First-principles data

* triclinic AgIrO<sub>4</sub> (P-1, No. 2): r²SCAN elastic constant (C24) -10.8 GPa, elastic constant (C25) -7.2 GPa, elastic constant (C26) -22.7 GPa, elastic constant (C34) -6.0 GPa, elastic constant (C35) -24.7 GPa, elastic constant (C36) 1.1 GPa
* monoclinic Sb<sub>2</sub>Se (C2/m, No. 12): r2SCAN+rVV10 elastic constant (C11) 73.2 GPa, elastic constant (C12) 49.6 GPa, elastic constant (C13) 11.9 GPa, elastic constant (C22) 82.3 GPa, elastic constant (C23) 7.4 GPa, elastic constant (C33) 86.0 GPa
* monoclinic CaLa<sub>5</sub>Bi<sub>6</sub> (C2/m, No. 12): r2SCAN+rVV10 elastic constant (C46) 17.4 GPa
* C3H11ClNOP (P-1): r2SCAN+rVV10 elastic constant (C11) 32.7 GPa, elastic constant (C12) 11.9 GPa, elastic constant (C13) 14.5 GPa, elastic constant (C22) 27.0 GPa, elastic constant (C23) 9.3 GPa, elastic constant (C33) 20.2 GPa
* monoclinic SrRuAl<sub>11</sub> (C2/m, No. 12): r²SCAN elastic constant (C44) 48.7 GPa, elastic constant (C55) 51.0 GPa, elastic constant (C66) 60.2 GPa, elastic constant (C15) -2.7 GPa, elastic constant (C25) -9.4 GPa, elastic constant (C35) 3.5 GPa
* orthorhombic La<sub>2</sub>Ni<sub>2</sub>ZnGa<sub>3</sub> (Cmmm, No. 65): r²SCAN elastic constant (C44) 37.4 GPa, elastic constant (C55) 20.0 GPa, elastic constant (C66) 49.5 GPa
* rhombohedral VRh<sub>4</sub>Zn<sub>3</sub> (R-3m, No. 166): r²SCAN elastic constant (C11) 337 GPa, elastic constant (C12) 160 GPa, elastic constant (C13) 139 GPa, elastic constant (C33) 362 GPa, elastic constant (C44) 73.1 GPa, elastic constant (C14) -23.6 GPa
* triclinic C<sub>18</sub>H<sub>8</sub>B<sub>2</sub>N<sub>4</sub>S<sub>4</sub> (P-1, No. 2): r2SCAN+rVV10 elastic constant (C45) 1.7 GPa, elastic constant (C46) -2.9 GPa, elastic constant (C56) -2.6 GPa